With PBEsol, we obtain for LiLuS$_2$ (lithium lutetium sulfide) (I4$_1$/amd) a bulk modulus B$_0$ of 63 GPa.

Calculations on Mg$_5$Ni intermetallic (P4/mmm) with PBEsol yield a bulk modulus B$_0$ of 47 GPa.

Calculations on La3YP4 (Pm-3m) with PET-OMAD-S (machine-learned potential) yield a bulk modulus B$_0$ of 88 GPa.

With PBEsol, we obtain for Zr$_2$AgAuZn$_2$ intermetallic (P$\bar{6}$m2) a bulk modulus B$_0$ of 127 GPa.

Calculations on TaHfMoRh intermetallic (P4mm) with PET-OMat-S (machine-learned potential) yield a bulk modulus B$_0$ of 197 GPa.

With PBEsol, we obtain for NaBeAs (sodium beryllium arsenide) (P4/nmm) a bulk modulus B$_0$ of 48 GPa.

With PBEsol, we obtain for CdZn$_4$SeTe$_4$ (R3m) a bulk modulus B$_0$ of 50 GPa.

Calculations on ordered Mg$_{0.25}$Hg$_{0.75}$S (P$\bar{4}$3m) with PBEsol yield a bulk modulus B$_0$ of 59 GPa.

Calculations on ordered SnS$_{1.75}$Te$_{0.25}$ (R3m) with PET-OMat-S (machine-learned potential) yield a bulk modulus B$_0$ of 35 GPa.

With SevenNet-l3i5 (machine-learned potential), we obtain for MgHg$_2$O$_3$ (magnesium mercury oxide) (Pmm2) a bulk modulus B$_0$ of 88 GPa.

With r2SCAN, we obtain for InGaAl3As5 (Imm2) a bulk modulus B$_0$ of 72 GPa.

Calculations on ScYN$_2$ (scandium yttrium nitride) (P4/nmm) with PET-OMAD-S (machine-learned potential) yield a bulk modulus B$_0$ of 177 GPa.

Calculations on ordered Cd$_{0.8}$Hg$_{0.2}$Se (I$\bar{4}$) with PET-OMAD-S (machine-learned potential) yield a bulk modulus B$_0$ of 51 GPa.

Calculations on BaPd$_2$Ge (barium palladium germanide) (R$\bar{3}$m) with SevenNet-l3i5 (machine-learned potential) yield a bulk modulus B$_0$ of 69 GPa.

With PBEsol, we obtain for Sc2ZnAl3 (R-3m) a bulk modulus B$_0$ of 93 GPa.

With PBEsol, we obtain for Mo3Al (Immm) a bulk modulus B$_0$ of 229 GPa.

With PBEsol, we obtain for ZrCdGa$_2$ intermetallic (P4/mmm) a bulk modulus B$_0$ of 105 GPa.

Calculations on Ga$_3$AlN$_2$P$_2$ (R3m) with PBEsol yield a bulk modulus B$_0$ of 111 GPa.

With rVV10, we obtain for Zr3S2Se3Te (P3m1) a bulk modulus B$_0$ of 35 GPa.

Calculations on Y$_5$Ga intermetallic (P4/mmm) with PBEsol yield a bulk modulus B$_0$ of 46 GPa.

Calculations on Y$_2$TaNbO$_8$ (yttrium tantalum niobium oxide) (P2) with HSEsol+SOC yield a bulk modulus B$_0$ of 169 GPa.

With PBEsol, we obtain for NiPtAu$_8$ intermetallic (P4/m) a bulk modulus B$_0$ of 189 GPa.

Calculations on Ga$_2$Al$_4$N$_5$P (P3m1) with PET-OMat-S (machine-learned potential) yield a bulk modulus B$_0$ of 151 GPa.

Calculations on BaSeWO6 (P3) with PBEsol yield a bulk modulus B$_0$ of 51 GPa.